formula & space group & theory & remark & DOS spin polarization near E_F [%] \\
\hline
MgCu3O4 & P-43m & DFT-PBE & doubtful & -43.68 \\